DFT results

r²SCAN+rVV10 gives the (111) surface of UH12C8O6 (P-1) (ending in O (out of CO) over H, C, O, H, HCO, C (out of CO) and H) a filled surface states above valence top of 1.63 eV and a tensile surface stress averaged over directions of 0.5 N/m. r²SCAN+rVV10 with HSE06 band edges predicts that Te vacancy in SnGeTe2 (R3m) (site 3a at 0 0 0.78, in the growth that favours it most) (remark: further charges may be stable) has a formation energy with Fermi level in mid gap of 1.89 eV. DFT (r2SCAN) gives an isolated Ga impurity in Zr3Ge (P42/n) (remark: it replaces Ge) a heat of solution at saturation of 0.14 eV and a change of volume of 1.0 Å³ per solute atom. PBE0 gives the titanium–magnesium complex (Ti(Hf)–Mg(Hf)) in o-HfO2 (Pca21) a binding energy (positive if they attract) (Mg_Hf(-2) + Ti_Hf(0) → Mg_Hf–Ti_Hf(-2)) of 0.25 eV and a binding energy (positive if they attract) (Mg_Hf(-2) + Ti_Hf(-1) → Mg_Hf–Ti_Hf(-3)) of -0.23 eV. r²SCAN with HSE06 band edges gives N on O's site in Ba4Ti3O10 (Fmm2) (site 8d at 0.24 0 0.27, in the growth that favours it most) a formation energy with Fermi level in mid gap of 1.93 eV. r²SCAN+U predicts that SrV3O7 (Pmmn) has an energy above hull of 10 meV/atom and a density of 3.92 g/cm³. DFT (r2SCAN) gives the (010) surface of YAl3N4 (Cm) (ending in YAl3N4 over YAl3N4) an outer atoms move out from slab middle (Y) of 0.38 Å. r²SCAN+rVV10 with HSE06 band edges predicts that substitutional zirconium on the praseodymium site in Cs3Pr2PmS6 (C2/m) (remark: further charges may be stable; 4f levels left out) has a transition level above valence band (+1/0) of 2.64 eV and a transition level below conduction band (+1/0) of 0.36 eV. r²SCAN with HSE06 band edges gives an oxygen vacancy defect in In3GaO6 (Ia-3) (at the allowed chemical potentials that minimize its formation energy) (remark: further charges may be stable) a formation energy with Fermi level at valence band top (charge +2) of -3.94 eV, a formation energy with Fermi level at valence band top (charge +1) of -1.52 eV and a formation energy with Fermi level at valence band top (charge 0) of 1.03 eV. r²SCAN+rVV10 gives cristobalite-like GeSe2 (I-42d) a volume of 27 Å³/atom. r²SCAN+rVV10 with HSE06 band edges gives Sn on In's site in Zn3In2Se6 (R3) (site 3a at 0 0 0.5, in the growth that favours it most) (remark: further charges may be stable) a formation energy with Fermi level at valence band top (charge +1) of -0.57 eV and a formation energy with Fermi level at valence band top (charge -1) of 2.73 eV. DFT (r2SCAN) predicts that interstitial tin (Sn(i)) diffusion in diamond-cubic C (+2 charge state) (remark: r2SCAN's barrier changed by -0.55 eV from the smaller supercell to the larger, so it may not be converged in the cell's size; In r2SCAN a form with the displaced host atom further from the guest, or the host further rearranged, lies up to 0.5 eV below the lowest compact form) has a migration barrier (in all three dimensions) of 4.26 eV. DD-RSH-CAM gives a silver vacancy defect in AgIn2SbTe2 (Cmc21) a transition level above valence band (0/-1) of 0.07 eV and a transition level below conduction band (0/-1) of 0.48 eV. r²SCAN with HSE06 band edges predicts that substitutional carbon on the bismuth site in half-Heusler ScNiBi (at the allowed chemical potentials that minimize its formation energy) has a formation energy with Fermi level in mid gap of 3.97 eV. hybrid DFT (HSE06) gives P vacancy in MgP4 (P21/c) (site 4e at 0.4 0.61 0.1) a transition level above valence band (+1/0) of 0.68 eV, a transition level below conduction band (+1/0) of 0.53 eV, a transition level above valence band (0/-1) of 0.80 eV and a transition level below conduction band (0/-1) of 0.41 eV. r²SCAN with HSE06 band edges gives substitutional aluminum on the tin site in inverse spinel Zn2SnO4 (P4122) a unpaired electrons (charge +1) of 0.00, a unpaired electrons (charge 0) of 1 and a unpaired electrons (charge -1) of 0.00.